First-principles data

r²SCAN gives Ta2MnB2 (space group Immm, No. 71) a N(E_F) including spin-orbit coupling of 0.44 per eV per atom and a SOC-corrected cohesive energy of 6.80 eV per atom.
r²SCAN predicts that Ti10Sn6Sb (space group P-31m) has a N(E_F) including spin-orbit coupling of 0.56 per eV per atom.
r²SCAN predicts that MgHfCu4 (space group F-43m, No. 216) has a N(E_F) including spin-orbit coupling of 0.28 per eV per atom and a SOC-corrected cohesive energy of 4.03 eV per atom.
r²SCAN gives Tl3Mn2CrS6 (space group C2/m) a N(E_F) including spin-orbit coupling of 0.34 per eV per atom.
r²SCAN gives Mo2RhIr5 (space group Amm2, No. 38) a N(E_F) including spin-orbit coupling of 0.58 per eV per atom.
r²SCAN gives Pd9GaSn2 (space group I4mm) a N(E_F) including spin-orbit coupling of 0.38 per eV per atom.
r²SCAN gives Ta2Fe3Sn (space group P63/mmc, No. 194) a N(E_F) including spin-orbit coupling of 0.69 per eV per atom.
r²SCAN predicts that SrIrPd2Ga4 (space group R-3m, No. 166) has a N(E_F) including spin-orbit coupling of 0.46 per eV per atom.
r²SCAN predicts that NbCoAu (space group I4mm, No. 107) has a N(E_F) including spin-orbit coupling of 0.32 per eV per atom.
r²SCAN gives Mn2Co4Sn2C (space group I4/mmm, No. 139) a N(E_F) including spin-orbit coupling of 0.51 per eV per atom.
r²SCAN gives La3ZnSn3 (space group C2/m, No. 12) a N(E_F) including spin-orbit coupling of 0.61 per eV per atom.
r²SCAN predicts that Hf3RhAu2Al3 (space group P-62m, No. 189) has a N(E_F) including spin-orbit coupling of 0.41 per eV per atom.